Computed values

Task: estimate the r2SCAN+U result for the (201) surface of LuCuO3 (Pnma).
Answer: surface energy σ 1.34 J m-2

Task: estimate the r2SCAN+rVV10 result for the (010) surface of BaCaZn (Cmcm).
Answer: surface energy σ 0.35 J m-2

Q: What does r2SCAN+rVV10 give for BiIn2P(110) surface (I-42d, tetragonal)?
A: The surface energy σ is 0.57 J m-2.

Task: estimate the r2SCAN+rVV10 result for Cs2Ge2S5(100) surface (C2/c, monoclinic).
Answer: surface energy σ 0.20 J m-2

Q: What does r²SCAN give for O8PbSr6(210) surface (Fm-3m, cubic)?
A: The surface energy σ is 0.97 J m-2.

Task: estimate the r²SCAN result for AsB2P(102) surface (I-42d, tetragonal).
Answer: surface energy σ 1.83 J m-2

Task: estimate the r²SCAN result for Ag2MgSe4Si(001) surface (I-42m, tetragonal) (remark: may be polar).
Answer: surface energy σ 1.01 J m-2

Q: What does r2SCAN+rVV10 give for CNY4(101) surface (Imma, orthorhombic)?
A: The surface energy σ is 1.38 J m-2.